Calculated properties

DFT-r2SCAN run on tetragonal BiGaZr5 [I4/mmm] finished: computed E_gap = 0.0 eV
DFT-r2SCAN run on ordered inverse spinel Mg2O4V [P4122] finished: computed E_gap = 0.7 eV
DFT-HSE06 run on rhombohedral Mn6O12W [R-3] finished: computed E_gap = 2.3 eV
DFT-HSE06 run on monoclinic As2O7Zn2 [C2/m] finished: computed E_gap = 4.2 eV
DFT-r2SCAN run on Ba3Sb2P4 [P21/c] finished: computed E_gap = 0.5 eV
DFT-HSE06 run on tetragonal CaLu2N8O24 [I-4] finished: computed E_gap = 5.8 eV
DFT-HSE06 run on cubic AlSb [F-43m] finished: computed E_gap = 1.8 eV; vs measured: band gap 1.58 eV (sphalerite, 300 K, indirect)
r²SCANh run on rhombohedral CrInMo2O6 [R3] finished: computed E_gap = 2.5 eV
DFT-r2SCAN run on rhombohedral Ac2InN3O3W [R3] finished: computed E_gap = 2.8 eV
DFT-HSE06 run on tetragonal MoO4Sb [I41md] finished: computed E_gap = 0.2 eV
DFT-HSE06 run on orthorhombic Se5Ti [Cmcm] finished: computed E_gap = 0.0 eV
DFT-HSE06 run on cubic GeO6Sr2Tc [Fm-3m] finished: computed E_gap = 2.3 eV
DFT-r2SCAN run on trigonal Gd2MgO4 [P-3m1] finished: computed E_gap = 4.4 eV
DD-r²SCANH with spin-orbit coupling run on orthorhombic BaBiFS2 [Pmn21] finished: computed E_gap = 1.3 eV
r²SCAN+rVV10 run on Mg3NiSb [P21/m] finished: computed E_gap = 0.0 eV
DD-r²SCANH with spin-orbit coupling run on triclinic As14CrCs10I2O4 [P1] finished: computed E_gap = 2.0 eV
r²SCAN+rVV10 run on monoclinic Ag2Be2S5Sn [Pc] finished: computed E_gap = 1.8 eV
DFT-HSE06 run on MgHgS2 [Pna21] finished: computed E_gap = 2.4 eV
DFT-HSE06 run on Si3B22C4 [Cm] finished: computed E_gap = 2.3 eV
DD-r²SCANH run on Mg2BN2F [R-3m] finished: computed E_gap = 6.2 eV
DFT-r2SCAN run on orthorhombic Ir2MnSn [Pmmm] finished: computed E_gap = 0.0 eV
DFT-HSE06 run on monoclinic Cs2InS4Tl [C2] finished: computed E_gap = 3.0 eV
DD-RSH-CAM with spin-orbit coupling run on tetragonal BBeN4PZn [I-4] finished: computed E_gap = 5.7 eV
DFT-r2SCAN run on orthorhombic CaH6Sr2 [Pnma] finished: computed E_gap = 3.6 eV
DFT-r2SCAN run on monoclinic O6TcTi2 [P2/m] finished: computed E_gap = 0.9 eV
r²SCAN+rVV10 run on rhombohedral FNbO4Se [R3] finished: computed E_gap = 3.8 eV
r²SCAN+U run on rhombohedral LaO24Ti15 [R-3] finished: computed E_gap = 1.0 eV
DFT-HSE06 run on monoclinic Mn2Na4O10RhSc3 [Cm] finished: computed E_gap = 0.0 eV
DFT-r2SCAN run on trigonal CaMg3Nb5 [P3m1] finished: computed E_gap = 0.0 eV
DFT-r2SCAN run on tetragonal GeZr3 [P42/n] finished: computed E_gap = 0.0 eV; vs measured: band gap 0 eV (tP32 (Ti3P), a metal, no gap)
DFT-r2SCAN run on hexagonal CmB2 [P6/mmm] finished: computed E_gap = 0.0 eV
DFT-r2SCAN run on Zr2VSi [P42/n] finished: computed E_gap = 0.0 eV